Calculated properties

[DFT-r2SCAN] Ag₅PbF₈ in I-4: net spin moment = 0.00 μB/atom
[DFT-r2SCAN] NaPd₃AsP₅ in C2/c: net spin moment = 0.00 μB/atom
[DFT-r2SCAN] GdTiNbO6 in Pna21 (remark: the magnetic order is undecided): net spin moment = 0.00 μB/atom
[r2SCAN+rVV10] Ba₂Mg₈Mn₃Rh₆Pd₆ in R-3m (remark: the magnetic order is undecided): net spin moment = 0.20 μB/atom
[DFT-r2SCAN] Zn₄PSeSBr in I-4: net spin moment = 0.00 μB/atom
[r2SCAN+rVV10] Li₃SnF₆ in R-3: net spin moment = 0.00 μB/atom
[DFT-r2SCAN] Ba₃SrSn₂RuO₁₀ in Cmc2₁: net spin moment = 0.00 μB/atom
[r2SCAN+rVV10] BaLaSbO in P4/nmm: net spin moment = 0.00 μB/atom
[r2SCAN+rVV10] SrIr₂P₂ in Pnma: net spin moment = 0.00 μB/atom
[r2SCAN+rVV10] CdPdSn₂O₆ in Cmmm: net spin moment = 0.00 μB/atom
[r2SCAN+rVV10] VTe₄ in P4/mcc: net spin moment = 0.00 μB/atom
[DFT-r2SCAN] GeSi₂ in P-6m2: net spin moment = 0.00 μB/atom
[DFT-r2SCAN] TlIn₂AlS₄ in C2/c: net spin moment = 0.00 μB/atom
[r2SCAN+rVV10] copper(I) tetrabromoaluminate (CuAlBr₄) in P-42c: net spin moment = 0.00 μB/atom
[DFT-r2SCAN] Sc₅O₇ in C2/m: net spin moment = 0.00 μB/atom
[DFT-r2SCAN] WNi₃P₁₂ in R-3 (remark: the magnetic order is undecided): net spin moment = 0.02 μB/atom
[DFT-r2SCAN] Lu8Sc7In4HfN20 in R3m: net spin moment = 0.00 μB/atom
[DFT-r2SCAN] ZrC₅₃ in F-43m: net spin moment = 0.00 μB/atom
[DFT-HSE06] Ba₃Bi₂(PO₄)₄ in C2/c: net spin moment = 0.00 μB/atom
[DFT-r2SCAN] Cd₄Ti₈N₇ in P-3m1: net spin moment = 0.00 μB/atom
[DFT-r2SCAN] NaTa₆Ga₂C₅ in P3m1 (remark: the magnetic order is undecided): net spin moment = 0.02 μB/atom
[DFT-r2SCAN] LaIrIn in P-62m: net spin moment = 0.00 μB/atom
[DFT-r2SCAN] Ac₂Al₉ in Cmcm: net spin moment = 0.00 μB/atom
[DFT-HSE06] Ca2Hf3O8 in C2/m: net spin moment = 0.00 μB/atom